Ga-for-Ru substitution in amorphous Ru37Ta37N26, mean over sites; DFT (r2SCAN) (remark: not checked against measurements; a learned potential made the glass; some hops differ from the host atom's; only 1 site gave a value; sites were chosen for an easy hop of the host's atom); attractive interaction energy with a neighbouring Ru vacancy (negative if repulsive) -0.37 eV
Ta on Ru's site in amorphous Ru37Ta37N26, mean over sites; PBEsol on r2SCAN geometries (remark: not checked against measurements; a learned potential made the glass; only 1 site gave a value; sites were chosen for an easy hop of the host's atom); attractive interaction energy with a neighbouring Ru vacancy (negative if repulsive) -0.11 eV
Nb-for-Ru substitution in amorphous Ru50Zr50, mean over sites; PBEsol on r2SCAN geometries (remark: not checked against measurements; a learned potential made the glass; some hops differ from the host atom's; sites were chosen for an easy hop of the host's atom); attractive interaction energy with a neighbouring Ru vacancy (negative if repulsive) -0.32 eV
Mg-for-Ru substitution in amorphous Ru70Ta30, mean over sites; RPBE on r2SCAN geometries (remark: not checked against measurements; a learned potential made the glass; only 1 site gave a value; sites were chosen for an easy hop of the host's atom); attractive interaction energy with a neighbouring Ru vacancy (negative if repulsive) 0.29 eV; vacancy-mediated migration barrier into an adjacent Ru vacancy 0.10 eV
Li on Ru's site in amorphous Ru70Ta30, mean over sites; RPBE on r2SCAN geometries (remark: not checked against measurements; a learned potential made the glass; only 2 sites gave a value; sites were chosen for an easy hop of the host's atom); attractive interaction energy with a neighbouring Ru vacancy (negative if repulsive) 0.05 eV; vacancy-mediated migration barrier into an adjacent Ru vacancy 0.09 eV